Computed values

dipolar dissociation (DD) channel e⁻ + GaCl2(OH) → [OH]⁻ + [GaCl2]⁺ + e⁻ (gas phase); CCSD(T)//ωB97X-D3(BJ) (remark: not checked against measurements); 0 K thermochemical threshold energy: 10.69 eV
the gas-phase ion-pair formation e⁻ + GeMe2(SiH3) → GeMe(SiH3)⁺ + CH3⁻ + e⁻; ωB97M-V//ωB97X-D3(BJ) (remark: not checked against measurements); 0 K thermochemical threshold energy: 9.82 eV
gas-phase dissociative electron attachment e⁻ + Zr(NMe2)2(OH) → Zr(NMe2)2⁻ + OH; ωB97M-V//ωB97X-D3(BJ) (remark: not checked against measurements); 0 K thermochemical threshold energy: 5.24 eV
gas-phase dissociative ionization e⁻ + GaH2Me → GaHMe + H⁺ + 2 e⁻; ωB97M-V//ωB97X-D3(BJ) (remark: not checked against measurements); 0 K thermochemical threshold energy: 16.86 eV
gas-phase dissociative electron attachment e⁻ + SiH3(NHMe) → SiH2(NHMe) + H⁻; PBE0-D3(BJ)//ωB97X-D3(BJ) (remark: not checked against measurements); 0 K thermochemical threshold energy: 3.02 eV
gas-phase negative ion formation via e⁻ + BBr3 → BBr2 + Br⁻; ωB97M-V//ωB97X-D3(BJ) (remark: not checked against measurements); 0 K thermochemical threshold energy: 1.02 eV
the gas-phase dissociative electron attachment e⁻ + Cp → C5H4⁻ (SMILES [C]1C=CC=C1) + H, parent molecule: cyclopentadienyl radical; r²SCAN-D4//ωB97X-D3(BJ) (remark: not checked against measurements); 0 K thermochemical threshold energy: 2.99 eV
the gas-phase dissociative ionization e⁻ + RuO2I → RuOI + O⁺ + 2 e⁻; PBE0-D3(BJ)//ωB97X-D3(BJ) (remark: not checked against measurements; a ground state's spin is unsure); 0 K thermochemical threshold energy: 18.59 eV
e + RuH(PF3) → PF3 + RuH+ + 2e (dissociative ionization, gas phase); B2GP-PLYP-D3(BJ)//ωB97X-D3(BJ) (remark: not checked against measurements; a ground state's spin is unsure); 0 K thermochemical threshold energy: 10.43 eV
gas-phase ion-pair formation e⁻ + MeCpH → MeCp⁺ + H⁻ + e⁻, parent molecule: 1-methylcyclopentadiene; CCSD(T)//ωB97X-D3(BJ) (remark: not checked against measurements; a ground state's spin is unsure); 0 K thermochemical threshold energy: 10.81 eV
gas-phase dissociative electron attachment e⁻ + ZrCl3(SMe) → ZrCl2(SMe) + Cl⁻; r²SCAN-D4//ωB97X-D3(BJ) (remark: not checked against measurements); 0 K thermochemical threshold energy: 1.47 eV
the gas-phase dissociative electron attachment e⁻ + TiMeCl2 → TiMeCl + Cl⁻; ωB97M-V//ωB97X-D3(BJ) (remark: not checked against measurements); 0 K thermochemical threshold energy: 1.14 eV
gas-phase reaction e + Lu(OH) → OH⁺ + Lu + 2e; B2GP-PLYP-D3(BJ)//ωB97X-D3(BJ) (remark: not checked against measurements; an atom's spin-orbit lowering may be too small); 0 K thermochemical threshold energy: 19.04 eV
the gas-phase dissociative ionization e⁻ + GaBr3(C2H4) → GaBr3 + C2H4⁺ + 2 e⁻; ωB97M-V//ωB97X-D3(BJ) (remark: not checked against measurements); 0 K thermochemical threshold energy: 10.64 eV
gas-phase dissociative ionization e⁻ + MgEt(OH) → Mg(OH)⁺ + C2H5 + 2 e⁻; B2GP-PLYP-D3(BJ)//ωB97X-D3(BJ) (remark: not checked against measurements); 0 K thermochemical threshold energy: 9.81 eV
the gas-phase dissociative electron attachment e⁻ + RhOI2 → RhOI + I⁻; B2GP-PLYP-D3(BJ)//ωB97X-D3(BJ) (remark: not checked against measurements); 0 K thermochemical threshold energy: -0.75 eV
gas-phase negative ion formation via e⁻ + SiOF2 → SiF2 + O⁻; PBE0-D3(BJ)//ωB97X-D3(BJ) (remark: not checked against measurements); 0 K thermochemical threshold energy: 3.75 eV
reaction FeH(CO)(g) + e⁻ → FeH⁻(g) + CO(g); CCSD(T)//ωB97X-D3(BJ) (remark: not checked against measurements); 0 K thermochemical threshold energy: 0.61 eV
gas-phase ion-pair formation e⁻ + Sn(NEtMe)4 → Sn(NEtMe)3⁻ + NEtMe⁺ (rearranged) + e⁻; PBE0-D3(BJ)//ωB97X-D3(BJ) (remark: not checked against measurements); 0 K thermochemical threshold energy: 5.33 eV
e + HNCO → NH + CO+ + 2e (dissociative ionization, gas phase), parent molecule: isocyanic acid; ωB97M-V//ωB97X-D3(BJ); 0 K thermochemical threshold energy: 17.96 eV
electron-impact ion-pair formation from gas-phase SnHF giving SnH⁺ and F⁻; ωB97M-V//ωB97X-D3(BJ) (remark: not checked against measurements); 0 K thermochemical threshold energy: 8.86 eV
e + RuBr2(CO)4 → CO + RuBr2(CO)3+ + 2e (dissociative ionization, gas phase); B2GP-PLYP-D3(BJ)//ωB97X-D3(BJ) (remark: not checked against measurements); 0 K thermochemical threshold energy: 10.23 eV
reaction V(NH2)3(g) + e⁻ → V(NH2)2⁻(g) + NH2(g); CCSD(T)//ωB97X-D3(BJ) (remark: not checked against measurements; a ground state's spin is unsure); 0 K thermochemical threshold energy: 3.27 eV
gas-phase ion-pair formation e⁻ + NHtBu → NtBu⁺ (rearranged) + H⁻ + e⁻, parent molecule: tert-butylaminyl radical; B2GP-PLYP-D3(BJ)//ωB97X-D3(BJ) (remark: not checked against measurements); 0 K thermochemical threshold energy: 9.07 eV